DFT results

## Re5GeB2 (space group No. 140), (001) facet, slab: large
learned potential, on a structure that it relaxed and DFT didn't results
COOH adsorption energy from a machine learning potential (structure relaxed with that potential, not DFT): -1.37 eV
HCOO adsorption energy from a machine learning potential (structure relaxed with that potential, not DFT): -1.77 eV
ΔE_ads(COOH) − ΔE_ads(HCOO) predicted by a machine-learning force field (MLFF) on a structure relaxed by the MLFF rather than DFT: 0.40 eV

## triiron silicide (space group No. 194), (10-10) facet, slab: large
learned potential, on a structure that it relaxed and DFT didn't results
COOH adsorption energy from a machine learning potential (structure relaxed with that potential, not DFT): -0.65 eV
HCOO adsorption energy from a machine learning potential (structure relaxed with that potential, not DFT): -1.46 eV
ΔE_ads(COOH) − ΔE_ads(HCOO) predicted by a machine-learning force field (MLFF) on a structure relaxed by the MLFF rather than DFT: 0.81 eV

## Ni5Ga2P (space group No. 65), (010) facet, slab: large
learned potential, on a structure that it relaxed and DFT didn't results
COOH adsorption energy from a machine learning potential (structure relaxed with that potential, not DFT): -0.38 eV
HCOO adsorption energy from a machine learning potential (structure relaxed with that potential, not DFT): -0.56 eV
ΔE_ads(COOH) − ΔE_ads(HCOO) predicted by a machine-learning force field (MLFF) on a structure relaxed by the MLFF rather than DFT: 0.19 eV